Calculated properties

Ti$_{2}$WTa$_{2}$C$_{5}$ [R3m], neutral interstitial carbon, vs. pure elements, 40 atoms/cell by r²SCAN+SOC (remark: doubtful: it includes the strain energy of another functional's geometry) -> E$_{form}$ 5.2 eV
BaPbCl$_{4}$ [P4/mmm], neutral barium antisite on the lead site, vs. pure elements, 24 atoms/cell by DFT-r2SCAN -> E$_{form}$ -4.7 eV
Cu$_{2}$NiSnO$_{4}$ [P2/m], neutral interstitial oxygen, vs. pure elements, 32 atoms/cell by DFT-PBEsol -> E$_{form}$ -0.5 eV
La$_{2}$IrIn$_{8}$ [P4/mmm], neutral interstitial indium, vs. pure elements, 33 atoms/cell by DFT-r2SCAN (remark: doubtful) -> E$_{form}$ 0.8 eV
La2Ir3Ga [R-3m], neutral Ga vacancy, 24-atom cell, from the pure elements by vdW-DF3-opt1 (remark: doubtful: it includes the strain energy of another functional's geometry) -> E$_{form}$ 2.8 eV
HfTiIr$_{4}$Zn$_{2}$ [P4/mmm], neutral hafnium vacancy, vs. pure elements, 32 atoms/cell by DFT-HSE06 (remark: doubtful: it includes the strain energy of another functional's geometry) -> E$_{form}$ 6.1 eV
MgZn$_{5}$O$_{6}$ [P2], neutral zinc vacancy (site 2 of 3), vs. pure elements, 24 atoms/cell by SevenNet-l3i5 (machine-learned potential) -> E$_{form}$ 5.4 eV
Ti$_{3}$GaN$_{2}$ [P6$_{3}$/mmc], neutral boron at an interstitial site, vs. pure elements, 48 atoms/cell by DFT-r2SCAN -> E$_{form}$ 1.3 eV
LaTiSb$_{2}$ [P4/nmm], neutral titanium vacancy, vs. pure elements, 32 atoms/cell by DFT-PBEsol -> E$_{form}$ 1.5 eV
SrRhZnIn [R3m], neutral rhodium antisite on the indium site, vs. pure elements, 32 atoms/cell by SevenNet-l3i5 (machine-learned potential) -> E$_{form}$ 0.7 eV
MgY$_{3}$N [Pm$\bar{3}$m], neutral yttrium vacancy, vs. pure elements, 40 atoms/cell by PET-OMat-S (machine-learned potential) -> E$_{form}$ 2.1 eV
LaAgGa$_{6}$ [P4/mmm], neutral silver vacancy, vs. pure elements, 32 atoms/cell by r²SCAN+SOC (remark: doubtful: it includes the strain energy of another functional's geometry) -> E$_{form}$ 0.3 eV
GdBiO$_{3}$ [Cm], neutral gadolinium vacancy, vs. pure elements, 30 atoms/cell by DFT-r2SCAN -> E$_{form}$ 11.9 eV
Pd$_{2}$AuSi$_{4}$ [R$\bar{3}$m], neutral palladium vacancy, vs. pure elements, 28 atoms/cell by vdW-DF2 (remark: doubtful: it includes the strain energy of another functional's geometry) -> E$_{form}$ -0.2 eV
TlCdSb [Pnma], neutral interstitial cadmium, vs. pure elements, 24 atoms/cell by DFT-HSE06 (remark: doubtful: it includes the strain energy of another functional's geometry) -> E$_{form}$ 1.7 eV
NbPd4 [I4/m], neutral Nb vacancy, 40-atom cell, Nb-rich by vdW-DF2 (remark: doubtful: it includes the strain energy of another functional's geometry) -> E$_{form}$ 1.5 eV
TaW$_{3}$N$_{4}$ [Pmm2], neutral tantalum vacancy, vs. pure elements, 32 atoms/cell by DFT-PBEsol -> E$_{form}$ 0.7 eV
Zr4GeSi [P4/mcc], neutral Ge-on-Si antisite, 24-atom cell, from the pure elements by DFT-r2SCAN -> E$_{form}$ 0.1 eV
W2S3Se [Imm2], neutral O interstitial, 24-atom cell, from the pure elements by r²SCAN+rVV10 -> E$_{form}$ -0.1 eV
Mg$_{2}$La$_{3}$Ga$_{9}$ [C2/m], neutral magnesium antisite on the gallium site (3-fold site), vs. pure elements, 28 atoms/cell by DFT-HSE06 (remark: doubtful: it includes the strain energy of another functional's geometry) -> E$_{form}$ 0.6 eV
Ta$_{3}$Ge$_{2}$ [P4/mbm], neutral carbon at an interstitial site, 30-atom simulation cell, Ge-rich chemical potentials by MACE-MPA-0 (machine-learned potential) -> E$_{form}$ 0.4 eV
MgCdZn$_{6}$S$_{8}$ [P$\bar{4}$2m], neutral zinc vacancy (site 3 of 3), vs. pure elements, 32 atoms/cell by DFT (LDA) (remark: doubtful: it includes the strain energy of another functional's geometry) -> E$_{form}$ 4.3 eV
ZrTi$_{3}$C$_{2}$S$_{2}$ [P3m1], neutral zirconium vacancy, vs. pure elements, 32 atoms/cell by DFT-PBEsol -> E$_{form}$ 4.9 eV
Hf$_{3}$VFe$_{8}$ [R3m], neutral vanadium antisite on the hafnium site (next to 12 Fe, 1 Hf and 3 V), vs. pure elements, 36 atoms/cell by DFT-PBEsol (remark: doubtful) -> E$_{form}$ 0.9 eV
In$_{3}$Ga$_{2}$P$_{4}$Sb [P1], neutral gallium antisite on the antimony site, vs. pure elements, 40 atoms/cell by DFT-HSE06 (remark: doubtful: it includes the strain energy of another functional's geometry) -> E$_{form}$ 1.9 eV
Cd$_{5}$Zn$_{2}$Se$_{3}$Te$_{4}$ [R3m], neutral zinc vacancy (next to 1 Se and 3 Te), vs. pure elements, 42 atoms/cell by N12 (remark: doubtful: it includes the strain energy of another functional's geometry) -> E$_{form}$ 2.6 eV
PdSeO$_{3}$ (palladium selenite), neutral selenium vacancy in a sheet, vs. pure elements, 40 atoms/cell by MS-PBEl (remark: doubtful: it includes the strain energy of another functional's geometry) -> E$_{form}$ 2.9 eV
Hf2CSn [R3m], neutral Hf vacancy (site 1 of 2), 28-atom cell, from the pure elements by SevenNet-0 (machine-learned potential) -> E$_{form}$ 3.7 eV
Hf$_{4}$Zr$_{3}$C$_{7}$ [R3m], neutral carbon vacancy (site 1 of 7), vs. pure elements, 42 atoms/cell by r²SCAN+SOC (remark: doubtful: it includes the strain energy of another functional's geometry) -> E$_{form}$ 1.3 eV
NbWV$_{2}$S$_{8}$ [P3m1], neutral oxygen at an interstitial site, vs. pure elements, 36 atoms/cell by r²SCAN+D3(BJ) -> E$_{form}$ -0.1 eV
VMnNi14 [P4/mmm], neutral V-on-Ni antisite (site 5 of 5), 32-atom cell, from the pure elements by r²SCAN+rVV10 (remark: doubtful: it includes the strain energy of another functional's geometry) -> E$_{form}$ -0.2 eV
SnGe12Si3 [P3m1], neutral Ge vacancy (site 5 of 12), 64-atom cell, from the pure elements by DFT-r2SCAN (remark: doubtful) -> E$_{form}$ 2.5 eV